Calculated properties

the aqueous conversion of [B(C6H5O2)(OH)2] (trigonal planar, singlet, ligand bound by 1 phenolic O, protonated at phenolic O) to [B(C6H4O2)(OH)] (trigonal planar, singlet, ligand bound by 2 phenolic O), balanced by liquid water; ligand, in any protonation state: catecholate by ωB97M-V/SMD//B3LYP-D4 with 12 explicit outer waters and a learned potential's vibrations (remark: not checked against measurements; unsure by about 10 kJ/mol) -> standard Gibbs free energy change at 25 °C 29.0 kJ/mol
Sc_Al–V_N pair at the 180° domain wall lying in the (21-30) plane of wurtzite AlN, kinked IDB*, kink spacing 2½ cells, migrating by kink motion, charge state +1, defect at fractional coordinates (0.333, 0.667, 0) and (0.333, 0.667, -0.5) of the nonpolar parent cell, one defect per 82 Å² of wall by PBEsol on r2SCAN+rVV10 geometries (remark: not checked against measurements) -> domain-wall motion barrier without the defect, for the same wall area 0.940 eV
diamond cubic Si (Fd-3m), As migration by the vacancy mechanism, path: the lowest for long-range travel, on Si's site, paired with a vacancy of Si, charge -1 by PBEsol (remark: a change of spin could lower the barrier; the same calculation in r2SCAN missed its lab check) -> pressure derivative of the migration barrier, dE_m/dP -7.9 Å^3, strain derivative of the migration barrier for biaxial strain in the (001) plane (tensile positive), minimum over orientations 27 meV/%, maximum ∂E_m/∂ε_biax over orientations, (001) plane, tensile strain positive 96 meV/%, minimum strain derivative of the migration barrier over orientations, uniaxial stress along [110] (tensile strain positive) -42 meV/%, max. dE_m/dε over orientations (uniaxial stress ∥ [110], tensile ε > 0) 67 meV/%
*CH2OH → *CHOH + *H over Co(0001) by r2SCAN+rVV10//rev-vdW-DF2 (remark: not checked against measurements) -> surface reaction energy ΔE, each adsorbate in its own cell -0.02 eV
beta-Ga2O3 (C2/m), Ag on Ga's site, on the Ga site with 6 O neighbours at a mean 2.00 Å, net spin 1 μB at charge -1 and 0 μB at charge -2 by HSE06 + one-dimensional multiphonon theory (remark: depends on where the coupling is taken; such values missed their lab check badly, and real capture can be far faster) -> direct MPE electron capture cross section at 300 K (initial charge -1) 1.2e-17 cm², direct MPE electron capture cross section at 150 K (initial charge -1) 2.6e-18 cm², direct MPE electron capture cross section at 450 K (initial charge -1) 2.4e-17 cm², electron capture coefficient C_n at 300 K by direct multiphonon capture, initial charge state -1 2.7e-10 cm³/s, activation energy of the electron capture cross-section near 300 K, charge state -1 0.05 eV
amorphous InGaZnO4 of low density (5.24 g/cm³), O atom (neighbours Zn at 1.93 Å (which has 3 O), Zn at 1.94 Å (4 O), Zn at 2.01 Å (4 O), In at 2.26 Å (6 O); 3.41 Å from the defect) at an O vacancy holding one H (charge -1; as H on metal; the missing O was bonded to 2 Ga and 1 Zn; nearest metals Ga at 1.8 Å, Ga at 1.9 Å, Zn at 2.4 Å, Zn at 3.1 Å and Zn at 3.3 Å) by LAK on r2SCAN geometries (remark: such values missed their lab check; a learned potential made the glass; metals trap two of the electrons, and in HSE06 such forms are almost never as stable as charge +1) -> ¹⁷O NMR quadrupolar coupling parameter C_Q 1.64 MHz, quadrupole asymmetry parameter η 0.54
reaction SiH* → H* + Si* on Si-terminated hexagonal MoSi2(10-11) by r2SCAN+rVV10//rev-vdW-DF2 (remark: not checked against measurements) -> surface reaction energy ΔE, each adsorbate in its own cell -0.27 eV
Ir(111) + adatom, reaction Ir(HCOO)* → Ir(HCOO)(g) at the added Ir atom (originally bonded to 3 Ir), simulation cell with a 1.59 nm² cross-section parallel to the surface by rev-vdW-DF2//r2SCAN+rVV10 (remark: not checked against measurements; another spin state is close in energy) -> etch product desorption energy 6.26 eV
wurtzite AlN (P63mc), Mn on Al's site, charge -1, 5 unpaired electrons, no free-carrier scattering, 1e20 defects/cm³, averaged over directions by HSE06 (partly with r2SCAN force constants) + T-matrix and Boltzmann transport (remark: the same calculation in r2SCAN missed its lab check on dopants that give free carriers; the defect's scattering is probably a little low; leaves out scattering by the defect's spin or reorientation) -> relative lowering of the 300 K lattice thermal conductivity 50 %, additional thermal resistivity at 300 K 2.9 m K/kW
PF* on Si-terminated PtSi(011) (setting with b < a < c) by rev-vdW-DF2 -> shortest P-Si distance (adsorbate P, surface Si) 2.26 Å, shortest P-Pt distance (adsorbate P, surface Pt) 2.49 Å, adsorbate F–P bond length 1.64 Å
*SiHCl → *SiH + *Cl over Ni(111) by harmonic transition-state theory on optB88-vdW//rev-vdW-DF2 (remark: the same calculation in rev-vdW-DF2 missed its lab check on barriers) -> lg(k_fwd/s⁻¹) at 200 °C 10.8, lg(k_fwd/s⁻¹) at 300 °C 11.1, lg(k_fwd/s⁻¹) at 400 °C 11.3, log10 of the backward rate constant in site⁻¹ s⁻¹ at 300 °C and unit coverages 7.8
polar orthorhombic (Pca21) HfO2 with Sr on 3.12% of the cation sites and compensating vacancies on 1.56% of the O sites, (111) film at 0% biaxial strain, one quasi-random Hf31SrO63 cell, uniform polarization reversal with oxygen crossing the cation planes, through Pbcm by LDA (remark: the same calculation in r2SCAN+rVV10 missed its lab check; real films switch at far lower fields) -> intrinsic E_c from the steepest slope of the path (forward) 21.5 MV/cm, backward intrinsic coercive field (maximum-slope estimate from the switching path) 19.7 MV/cm
wurtzite GaN (P63mc), Si_N center, lowest-energy configuration for each charge state by DD-r2SCAN (remark: not checked against measurements) -> lowest principal value of the elastic dipole tensor for q = -1, E_F = E_VBM (positive = expansive) 22.6 eV, middle eigenvalue of the elastic dipole tensor, charge state -1, E_F at the valence band maximum (positive for lattice expansion) 22.6 eV, P_1 in the -1 charge state for E_F = E_v (elastic dipole principal values ordered P_1 ≥ P_2 ≥ P_3, positive for dilatation of the crystal) 26.9 eV
amorphous In-Ga-Zn oxide (In:Ga:Zn = 2:2:1), In atom (bonded to 5 O at 2.08 to 2.33 Å), defect-free, quenched sample 4 by HSE06 on r2SCAN geometries (remark: such values missed their lab check, which had only other elements; a learned potential made the glass; the sign means little, as η is near 1) -> ¹¹⁵In quadrupolar coupling constant C_Q -205 MHz
bare Pt(111), ordered monolayer of the thiol C12H10S (R-SH → RS* + ½ H2, R = biphenyl-4-yl), 3.75 molecules per nm², 1 per cell by optB88-vdW on rev-vdW-DF2 geometries (remark: not checked against measurements; noisy by about 0.05 eV) -> substrate workfunction (WF) before SAM deposition 5.98 eV
bare W(110), H2 adsorbed on a full inhibitor layer of acetic acid (bound by AcOH → C2H3O2* + ½ H2; 7.4 per nm²), 1.48 nm² cell by transition-state theory on rev-vdW-DF2//r2SCAN+rVV10 (remark: r2SCAN+rVV10 missed its lab check on layers' densities and losses) -> log10(k_des/s⁻¹) for molecular desorption at 150 °C 12.7, log10(k_des/s⁻¹) for molecular desorption at 250 °C 12.6, log10(k_des/s⁻¹) for molecular desorption at 350 °C 12.5, log10(k_des/s⁻¹) for molecular desorption at 450 °C 12.4
amorphous In-Ga-Zn-O (In:Ga:Zn = 1:3:2), O atom (bonded to 2 In and 2 Zn at 1.95 to 2.19 Å), quenched, defect-free, sample ID 3 by r2SCAN with semicore states (remark: such values missed their lab check; a learned potential made the glass; the sign means little, as η is near 1) -> ¹⁷O NMR quadrupolar coupling parameter C_Q 1.76 MHz
amorphous ternary oxide containing indium and gallium in a mole ratio of 1 to 2, O atom (bonded to 1 In and 2 Ga; to 2 In and 2 Ga without the defect; 2.85 Å from the defect) at interstitial H (charge -1; as a hydroxyl; nearest metals In at 2.6 Å, In at 2.7 Å, Ga at 2.9 Å, Ga at 3.0 Å and Ga at 3.2 Å) by HSE06 on r2SCAN geometries (remark: such values missed their lab check; a learned potential made the glass; metals trap two of the electrons, and in HSE06 such forms are almost never as stable as charge +1; includes a lasting rearrangement of the glass) -> ¹⁷O NMR quadrupolar coupling parameter C_Q 4.83 MHz
decomposition of surface-bound SiHF2 to SiF2* and H* on Ru/Si-terminated CsCl-type RuSi (110) by optB88-vdW//rev-vdW-DF2 (remark: the same calculation in rev-vdW-DF2 missed its lab check) -> E_a from the adsorbed reactant 0.50 eV
amorphous In-Ga-Zn-O (In:Ga:Zn = 3:1:1), O atom (bonded to 2 In, 1 Ga and 1 Zn; 3.78 Å from the defect) at interstitial H (charge +1; as a hydroxyl; nearest metals Zn at 2.4 Å, In at 2.6 Å, Ga at 2.7 Å, In at 3.1 Å and In at 3.1 Å) by HSE06 on r2SCAN geometries (remark: such values missed their lab check; a learned potential made the glass; the sign means little, as η is near 1) -> ¹⁷O NMR quadrupolar coupling parameter C_Q 2.39 MHz
reaction MoO2(acac)* → MoO(acac)* + O* on Mo(111), acac: acetylacetonate by optB88-vdW//rev-vdW-DF2 (remark: this method puts whole depositions too far uphill) -> surface reaction energy ΔE, each adsorbate in its own cell -0.08 eV
O substituting for N in a stack of orthorhombic Hf0.5Zr0.5O2 sandwiched between TiN(111) electrodes, 3.5 Å deep in the electrode from interface 1, site with 6 Ti nearest neighbours, areal density 6.3×10¹³ cm⁻² by LAK (remark: one site in one model; the oxide holds a little charge at the Fermi level; only its sign was checked against measurements) -> electron barrier shift (positive for an increase in effective work function) 0.00 eV
wurtzite AlN doped with 33.3% Gd on the cation sites, zero stress, single Al32Gd16N48 SQS, lowest-energy unconstrained switching path found, 48 f.u. reversed by r2SCAN+rVV10 (remark: not checked against measurements) -> polarization reversal barrier 25.6 meV per formula unit
OH-terminated amorphous SiO2 (4.1 OH nm⁻²), reaction O-H* + Mo(PhEt)2 → O-Mo(PhEt)(PhEt·H)* (Mo(PhEt)2 = bis(ethylbenzene)molybdenum) at a full inhibitor layer of (dimethylamino)trimethylsilane (bound by SiMe3(NMe2) + H* → SiC3H9* + C2H7N; 2.8 per nm²), less one molecule per cell,, 1.45 nm² periodic slab, gas held at 10 Pa by transition-state theory on r2SCAN+rVV10 (remark: not checked against measurements; a spectator ligand has slipped on or left its metal; from a constrained structure, not a true saddle; one patch of a glass that a learned potential made; the slab has a lower form; with estimated vibrations) -> Arrhenius activation energy for reaction from the adsorbed state (250 °C) 2.50 eV, log10 of the first-order pre-exponential factor for reaction of the adsorbed species in s⁻¹ at 250 °C 12.7, log10 k_fwd (k_fwd in s⁻¹, adsorbed reactant) at 250 °C -11.3, lg(k_rev/s⁻¹), T = 250 °C -2.5, log10 of the reactive sticking coefficient at 250 °C -22.5
β-Si3N4, O_i–Al_Si pair, lowest-energy configuration for each charge state by HSE06 (remark: not checked against measurements) -> shift of the defect formation energy on -1.5% hydrostatic volume change, q = -1, Fermi level pinned at the valence band maximum 160 meV, shift of the defect formation energy on +1.5% hydrostatic volume change, q = -1, Fermi level pinned at the valence band maximum -162 meV, E_form(ε_biax = -2%) − E_form(ε_biax = 0), (001) plane, q = -1, E_F = E_V 222 meV, E_form(ε_biax = +2%) − E_form(ε_biax = 0), (001) plane, q = -1, E_F = E_V -257 meV, strain-induced shift in formation energy for the lowest-energy defect orientation, uniaxial stress along [100], -1% strain, q = -1, E_F = E_VBM 4 meV, strain-induced shift in formation energy for the lowest-energy defect orientation, uniaxial stress along [100], +1% strain, q = -1, E_F = E_VBM -88 meV
gas-phase electron-impact dissociative ionization e + C2F3Br → CF2CBr⁺ + F + 2e, parent molecule: bromotrifluoroethylene by CCSD(T)//ωB97X-D3(BJ) (remark: a ground state's spin is unsure) -> 0 K thermochemical threshold energy 14.22 eV
amorphous WO3 with 4.1 OH/nm² (model of the native oxide on W), inhibitor layer of trimethoxy(propyl)silane (bound by Si(nPr)(OMe)3 + H* → SiC5H13O2* + CH4O), cell footprint 1.46 nm² by ωB97M-V//r2SCAN+rVV10 (remark: r2SCAN+rVV10 missed its lab check on layers' densities and losses; one patch of a glass that a learned potential made) -> mean reaction energy of the molecules added between 0 and 0.7 per nm² -0.99 eV, mean reaction energy of the molecules added between 0.7 and 1.4 per nm² -0.71 eV, mean reaction energy of the molecules added between 1.4 and 2 per nm² -0.81 eV, mean reaction energy of the molecules added between 2 and 2.7 per nm² 0.14 eV
P-doped amorphous SiO2 (PSG) with eight Si atoms for every P atom (simulation cell Si32P4O74), reaction P-O + HF → P-F + H-O of one molecule with one P-O bond, at one 1.58 Å bond picked for a low transition state, with the attacked P bonded to 4 O, and the leaving O to 1 P and 1 Si at an angle of 137° to the bond, in the product by r2SCAN+rVV10 (remark: the glass is a bond-switching model) -> Bader effective charge of the P being attacked 3.78 e, QTAIM charge of the leaving O atom -1.47 e, Bader charge of the fluorine from the molecule -0.81 e, partial charge (Bader) on the transferred H 0.67 e
CHCHCHC adsorbed on Al/Ir-terminated IrAl(110) by rev-vdW-DF2 (remark: this method missed its lab check) -> E_f (vs. CH4(g), H2(g)) 4.80 eV
CH3 adsorbed on Al-terminated θ-CuAl2(001) precovered with 8.2 CH3 per nm², 1.46 nm² of surface per periodic cell by optB88-vdW//rev-vdW-DF2 (remark: the same calculation in rev-vdW-DF2 missed its lab check on clean surfaces; the surface itself rearranges; the layer rearranges into a higher form than its reference, and a lower one may exist) -> binding energy to the surface (negative if bound) -1.29 eV, adsorption energy relative to that on the clean surface (positive = destabilized) 1.00 eV
unsupported 10-cation-layer (110) slab cleaved from ferroelectric o-HfO2 (Pca21), polar axis along c, clean surfaces by r2SCAN+rVV10 (remark: not checked against measurements) -> bond length averaged over cation layer 1 as counted from each of the two surfaces 2.061 Å, bond length averaged over cation layer 2 as counted from each of the two surfaces 2.126 Å, bond length averaged over cation layer 3 as counted from each of the two surfaces 2.126 Å, bond length averaged over cation layer 4 as counted from each of the two surfaces 2.131 Å, bond length averaged over cation layer 5 as counted from each of the two surfaces 2.130 Å
pair of neutral In and Re atoms in vacuum, b = 0 trajectory on the lowest electronic state found, as a function of relative translational energy by scalar-relativistic LDA (remark: not checked against measurements; lacks spin-orbit coupling, which matters here) -> distance of closest approach at 1 eV 2.031 Å, distance of closest approach at 3 eV 1.931 Å, distance of closest approach at 10 eV 1.746 Å, distance of closest approach at 30 eV 1.513 Å, distance of closest approach at 100 eV 1.231 Å